First-principles data

An O atom (bonded to 3 In and 1 Zn; 2.58 Å from the defect) at an O vacancy (charge +2; the missing O was bonded to 3 In; nearest metals In at 2.2 Å, In at 2.3 Å, In at 2.6 Å, Ga at 3.3 Å and Zn at 3.7 Å) in low-density a-InGaZnO<sub>4</sub> (ρ = 4.75 g/cm³) was studied in r2SCAN (remark: such values missed their lab check; a learned potential made the glass; includes a lasting rearrangement of the glass; the sign means little, as η is near 1), where its quadrupole coupling C_Q of ¹⁷O equals 1.88 MHz and its field-gradient asymmetry η equals 0.90.